Calculated properties

Task: estimate the RPBE on rescaled r2SCAN geometries result for a freestanding [110]-oriented nanowire, 0.78 nm in diameter, of ruthenium silicide RuSi (space group Pm-3m) (16 atoms per repeat, as Ru8Si8) (remark: not checked against measurements).
Answer: per-atom excess energy E_exc vs. bulk (0 K) 0.836 eV/atom and excess energy per unit nominal surface area at 0 K 2.07 J/m2

Task: estimate the PBEsol on rescaled r2SCAN geometries result for a freestanding [100]-oriented nanowire, 1.2 nm in diameter, of tantalum phosphide TaP (space group I41md) (24 atoms per repeat, as Ta12P12) (remark: not checked against measurements).
Answer: per-atom excess energy E_exc vs. bulk (0 K) 0.914 eV/atom and excess energy per unit nominal surface area at 0 K 2.83 J/m2

Task: estimate the RPBE on rescaled r2SCAN geometries result for a freestanding 0.43-nm-thick (0001)-oriented thin film of Ru (space group P63/mmc) (2 atomic layers) (remark: not checked against measurements).
Answer: per-atom excess energy E_exc vs. bulk (0 K) 0.935 eV/atom and excess energy per unit nominal surface area at 0 K 2.31 J/m2

Task: estimate the PBEsol on rescaled r2SCAN geometries result for a free-standing 2.2 nm thick (111) film of Rh (space group Fm-3m) (10 atomic layers) (remark: not checked against measurements).
Answer: per-atom excess energy E_exc vs. bulk (0 K) 0.186 eV/atom and excess energy per unit nominal surface area at 0 K 2.41 J/m2

Task: estimate the r2SCAN meta-GGA result for a free-standing 2.98 nm thick (0001) film of WC (space group P-6m2) (21 atomic layers, both faces W-terminated) (remark: not checked against measurements).
Answer: energy per atom relative to the bulk crystal at 0 K (excess atoms referenced to W metal) 0.155 eV/atom and surface energy per nominal area at 0 K (excess atoms referenced to W metal) 3.54 J/m2

Task: estimate the RPBE on rescaled r2SCAN geometries result for a freestanding [001]-oriented nanowire, 0.83 nm in diameter, of Cu-Al compound CuAl2 (space group I4/mcm) (18 atoms per repeat, as Al12Cu6) (remark: not checked against measurements).
Answer: per-atom excess energy E_exc vs. bulk (0 K) 0.529 eV/atom and excess energy per unit nominal surface area at 0 K 1.18 J/m2

Q: What does DFT (PBEsol) give for a freestanding 4.98-nm-thick (111)-oriented thin film of Pt (space group Fm-3m) (22 atomic layers) (remark: not checked against measurements)?
A: The per-atom excess energy E_exc vs. bulk (0 K) is 0.069 eV/atom and the excess energy per unit nominal surface area at 0 K is 1.82 J/m2.

Task: estimate the RPBE on rescaled r2SCAN geometries result for a freestanding 2.34-nm-thick (110)-oriented thin film of Ta (space group Im-3m) (10 atomic layers) (remark: not checked against measurements).
Answer: per-atom excess energy E_exc vs. bulk (0 K) 0.219 eV/atom and excess energy per unit nominal surface area at 0 K 2.22 J/m2

Q: What does PBEsol on rescaled r2SCAN geometries give for a free-standing 1.19 nm thick (111) film of Ag (space group Fm-3m) (5 atomic layers) (remark: not checked against measurements)?
A: The per-atom excess energy E_exc vs. bulk (0 K) is 0.178 eV/atom and the excess energy per unit nominal surface area at 0 K is 1.00 J/m2.

Q: What does RPBE on rescaled r2SCAN geometries give for a freestanding [001]-oriented nanowire, 1.07 nm in diameter, of nickel silicide NiSi (space group Pnma) (42 atoms per repeat, as Ni21Si21) (remark: not checked against measurements; partly reconstructed from the ideal cut)?
A: The per-atom excess energy E_exc vs. bulk (0 K) is 0.471 eV/atom and the excess energy per unit nominal surface area at 0 K is 1.64 J/m2.

Q: What does RPBE on rescaled r2SCAN geometries give for a free-standing 1.73 nm thick (100) film of Mo (space group Im-3m) (11 atomic layers) (remark: not checked against measurements)?
A: The per-atom excess energy E_exc vs. bulk (0 K) is 0.346 eV/atom and the excess energy per unit nominal surface area at 0 K is 3.02 J/m2.

Task: estimate the r2SCAN meta-GGA result for a freestanding 1.9-nm-thick (10-10)-oriented thin film of Os (space group P63/mmc) (16 atomic layers, both faces Os-terminated and cut 0.79 Å above the next layer) (remark: not checked against measurements; magnetic here, unlike the bulk, perhaps spuriously).
Answer: per-atom excess energy E_exc vs. bulk (0 K) 0.337 eV/atom and excess energy per unit nominal surface area at 0 K 3.65 J/m2

Q: What does RPBE on rescaled r2SCAN geometries give for a freestanding [110]-oriented nanowire, 0.48 nm in diameter, of Au (space group Fm-3m) (3 atoms per repeat) (remark: not checked against measurements)?
A: The per-atom excess energy E_exc vs. bulk (0 K) is 0.763 eV/atom and the excess energy per unit nominal surface area at 0 K is 0.81 J/m2.

Q: What does RPBE on rescaled r2SCAN geometries give for a freestanding 0.77-nm-thick (111)-oriented thin film of Rh-Al compound RhAl (space group Pm-3m) (9 atomic layers, both faces Al-terminated) (remark: not checked against measurements)?
A: The energy per atom relative to the bulk crystal at 0 K (excess atoms referenced to Al metal) is 0.295 eV/atom and the surface energy per nominal area at 0 K (excess atoms referenced to Al metal) is 1.35 J/m2.

Task: estimate the PBEsol on rescaled r2SCAN geometries result for a freestanding 0.38-nm-thick (110)-oriented thin film of cobalt silicide CoSi2 (space group Fm-3m) (2 atomic layers) (remark: not checked against measurements).
Answer: per-atom excess energy E_exc vs. bulk (0 K) 0.777 eV/atom and excess energy per unit nominal surface area at 0 K 1.87 J/m2

Task: estimate the r2SCAN meta-GGA result for a freestanding 0.2-nm-thick (110)-oriented thin film of Ni-Al compound NiAl (space group Pm-3m) (1 atomic layer) (remark: not checked against measurements).
Answer: per-atom excess energy E_exc vs. bulk (0 K) 1.338 eV/atom and excess energy per unit nominal surface area at 0 K 1.85 J/m2